* barium monofluorophosphate [P2_1/c, #14]: r²SCAN electron Frohlich coupling 3.91, electron polaron binding 152 meV, electron polaron mass 1.2 m_e, mean longitudinal polar phonon 37 meV
* CdPt3 [Cmmm, #65]: r²SCAN rms displacement along one axis at 0 K (Pt) 0.030 Å, rms displacement along one axis at 0 K (Cd) 0.035 Å